Computed values

## MgLi2SiTe4 (I-42m)
PET-OMat-S (machine-learned potential) results
bulk modulus: 27 GPa

## silicon tetrachloride (I4̄3m), under 0.5 GPa
rev-vdW-DF2 results
volume: 29.9 Å³ per atom

## In₂AlN₃ (indium aluminum nitride) (P3m1), uniaxial [0001] strain of +1.5%, laterally clamped
DFT-LDA results
hole mass (harmonic mean over directions): 0.218 m_e

## In₂BiS₄ (indium bismuth sulfide) (Imma), uniaxial strain ε = +3% along [010]
DFT (PBEsol) results
remark: doubtful: the average over energy may be far from the value at the Fermi level itself, and can even change the other way
density of states within about 0.4 eV of the Fermi level: 0.257 states/eV per atom

## RbHg₂GaTe₄ (rubidium mercury gallium telluride) (I222), cell parameters taken from RbHg₂InTe₄
DFT (PBEsol) results
shear modulus (Hill average): 7.41 GPa
Young's modulus (Hill average): 18.48 GPa
Poisson's ratio (Hill average): 0.247
longitudinal speed of sound in a polycrystal: 1.919 km/s
transverse speed of sound in a polycrystal: 1.112 km/s

## In2AlNAs2 (P-3m1)
PET-OMAD-S (machine-learned potential) results
volume: 17.6 Å³ per atom

## AsGa₆NP₄ (P3m1), under 5 GPa
optPBE-vdW results
volume: 18.9 Å³ per atom

## intermetallic CoNi₃Cu₄ (Cmm2)
DFT (PBEsol) results
density of states within about 0.2 eV of the Fermi level: 1.135 states/eV per atom
spin polarisation near the Fermi level: -62.69 %
shear modulus (Hill average): 78.40 GPa
Young's modulus (Hill average): 207.7 GPa
largest spin moment on one atom: 1.602 μB
Poisson's ratio (Hill average): 0.325

## B₃Ga₄N₇ (R3m)
r2SCAN meta-GGA results
energy of formation: -0.54 eV per atom

## intermetallic FeZn₂Al₆ (P6̄2m)
r2SCAN meta-GGA results
volume: 14.5 Å³ per atom

## BaBr₂O₂Sn (P4mm)
r2SCAN+rVV10 results
volume: 21.9 Å³ per atom

## Lu₂SSe₂ (C2)
HSE06 hybrid DFT results
energy of formation: -2.10 eV per atom

## CdHg4S2Se3 (Imm2)
HSE06 hybrid DFT results
calculated band gap: 0.28 eV

## TiNiSi-type CoMnSi
LAK results
calculated band gap: 0.00 eV

## intermetallic PdNi₃ (I4/mmm)
DFT (PBEsol) results
volume: 11.5 Å³ per atom

## LaPSbY (R3m)
optB88-vdW results
density of states within about 0.2 eV of the Fermi level: 0.166 states/eV per atom
mean Fermi velocity: 5.836 10⁵ m/s

## Ca₄O₃ (calcium oxide) (R3̄m), under 4 GPa
PET-OMAD-S (machine-learned potential) results
volume: 15.8 Å³ per atom

## intermetallic Fe₂PtAu₃Ir₂ (Pmmm), +0.8% equibiaxial strain in (010)
DFT (PBEsol) results
density of states within about 0.2 eV of the Fermi level: 1.019 states/eV per atom
spin polarisation near the Fermi level: -48.95 %
largest spin moment on one atom: 3.156 μB
energy relative to the unstrained cell: 1.327 meV/atom
mean in-plane stress, positive in tension: 1.832 GPa

## SrMnAgP (strontium manganese silver phosphide) (P4/nmm)
HSE06 hybrid DFT results
net moment: 1.13 μB per atom

## CdMnS2 (Cm), +0.5% biaxial strain in the (100) plane
SCAN results
remark: doubtful
hole mass (harmonic mean over directions): 0.663 m_e

## intermetallic Hf₄Pd₃Au (Pm)
AM05 results
density of states within about 0.2 eV of the Fermi level: 0.929 states/eV per atom

## Na₂O₄PTl (I4̄2m)
HSE06 hybrid DFT results
calculated band gap: 4.77 eV

## I₄InOW (C2/m)
DFT-LDA results
remark: doubtful: the average over energy may be far from the value at the Fermi level itself, and can even change the other way
density of states within about 0.2 eV of the Fermi level: 0.686 states/eV per atom

## As₂CsO₈Ta (C2/m), +1% equibiaxial strain in (010)
HSE06 hybrid DFT results
calculated band gap: 5.12 eV